Computed values

Calculations on a surface Si atom (bonded to Si and Ge, and to O of the adsorbate; 0.7 Å below the adsorbate-free surface's top heavy atom) beside adsorbed atomic O on pristine Si₀.₅Ge₀.₅(100) with buckled dimers in a p(2×2) arrangement (at a coverage of 0.82/nm²) with r2SCAN+rVV10 (remark: one random arrangement of the alloy; a bond of the surface opens) yield a Si-Si bond distance of 2.31 Å, a bonded Si–Ge distance of 2.40 Å and a Si–O bond length to the adsorbate of 1.62 Å.